Simulation summary

Within r²SCAN+rVV10//rev-vdW-DF2, the reaction Ru(acac)* + O* → Ru* + CH3C(O)2CHC(CH3)O* on Ru(10-11) (acac: acetylacetonate) (remark: the same calculation in rev-vdW-DF2 missed its lab check; close to its periodic image, so may depend on the cell's size; the saddle is only one stage's, and another may be higher; the barrier may be too low, as DFT didn't follow the whole path; DFT didn't follow the whole path; the saddle is mainly another motion than the bond's breaking) is found to have an energy barrier measured from the isolated adsorbed reactants of 2.10 eV.
the reaction BH3* + Cl* → BH2* + HCl* on Mo(321) was studied in r²SCAN+rVV10//rev-vdW-DF2 (remark: the same calculation in rev-vdW-DF2 missed its lab check; the barrier may be too low, as DFT didn't follow the whole path), where its energy barrier measured from the isolated adsorbed reactants equals 3.08 eV.